Computed values

According to PBE, ZnSiN₂ [P3m1] ((0001) biaxial strain ε_∥ = +1.2%, ordered-cell indexing) has a calculated maximum bandgap in the neighbourhood of the Fermi energy of 0.508 eV and a calculated HOMO-LUMO gap of 0.508 eV.

At the PBE level, the (100) Tl₂CdSnTe₄ surface [I4̄2m] (slab thickness = 13.0 Å) shows an ionization potential of 5.34 eV.

At the PBE level, the (110) Sc₂Ta₂GaAs surface [F222] (slab thickness = 9.1 Å) shows a surface energy per unit area of 1.65 J/m2.

According to PBE, ordered Mg₀.₈₇₅Zn₀.₁₂₅ [P6̄m2] has a θ_D from the mean sound velocity of 331.5 K.

At the LDA level, a neutral missing Ge atom (6-fold site) in ordered Ge₂.₅Si₀.₅N₄ [R3̄m] (periodic cell with 28 atoms) (remark: doubtful: the moment doesn't fit the electron count, so bands are partly filled on this k-mesh) shows a total spin magnetic moment of the cell of 0.872 μB and a maximum local spin moment of 0.164 μB.

At the r²SCAN level, the (11-20) surface of ferroelectric LiTaO3 [R3c] (5.2 Å film) shows a mean nearest-neighbour distance of 1.860 angstrom, a film thickness t from the outermost nuclear positions of 4.809 angstrom and a minimum nearest-neighbour distance of 1.799 angstrom.

According to r²SCAN, As incorporated on the S sublattice (next to 3 Nb) in NbMoS₄ [P6̄m2] (1/16 substitution) (remark: doubtful: it includes the strain energy of another functional's geometry) has a substitutional energy of 2.36 eV.

At the rev-vdW-DF2 level, the (110) TiPtSi surface [F4̄3m] (slab thickness = 6.3 Å) shows an E_vac − E_F of 4.32 eV.

At the PET-OMat-S (machine-learned potential) level, YInAl₁₀N₁₂ [P1̄] shows a G_Hill of 152.4 GPa, a polycrystalline Young's modulus (Hill) of 371.9 GPa, a maximum phonon frequency at Γ (simulation cell) of 770.0 cm^-1, an enthalpy of mixing ΔH_mix from the C2/m end members YAl₅N₆ and InAl₅N₆ of -6.102 meV atom⁻¹, an isotropic Poisson ratio (VRH) of 0.220 and a longitudinal wave speed c_L in a polycrystal of 9.493 km/s.

According to PET-OMat-S (machine-learned potential), TiMo4 [I4/m] has an average volume per atom of 15.8 Å³ per atom.

At the PBE level, the (001) PtSn₄ surface [Ccce] (slab thickness = 6.4 Å) (remark: doubtful: it includes the strain energy of another functional's geometry) shows a surface energy per unit area of 0.58 J/m2.

At the HSEsol level, the (100) ordered In₀.₂₅Ga₀.₂₅Al₀.₅N surface [I4̄] (slab thickness = 6.8 Å) shows an ionization potential of 5.33 eV.

At the PBE level, the (112̄0) PtNiTe₂ surface [R3m] (slab thickness = 3.9 Å) shows an ionization potential of 4.98 eV.

At the PET-MAD-S 1.6 (machine-learned potential) level, the (112̄0) ordered Sn₀.₂₅Ge₀.₇₅ surface [R3m] (hydrogen-terminated film, 6.4 Å thick) shows a surface energy referenced to the bulk and molecular H₂ of 0.437 J/m2.

According to PBEsol, neutral Cu on the In site in In₂Cu [Fm3̄m] (periodic cell with 24 atoms) has a D(E) averaged from about 0.4 eV below to about 0.4 eV above E_F of 0.349 states/eV per atom.

At the PBEsol level, marcasite-type RuSb2 [Pnnm] shows a calculated HOMO-LUMO gap of 0.000 eV.